Simulation summary

Formula	Space group	Method	Result
ordered Rb0.25K0.25Na0.5Li3SiO4	I4/m, No. 87	r2SCAN shifted to the HSE06 gap	refractive index n (λ → ∞) 1.59; electronic dielectric constant 2.52; optical constant n at 589 nm 1.60; zero-frequency electronic birefringence Δn(0) 0.011; optical birefringence at 589 nm 0.012; Abbe value 68
BaCo(SeO3)2	C2/c	r2SCAN+U	effective hole mass along a direction 9° from the a axis 20 m_0; hole effective mass along the b axis 29 m_0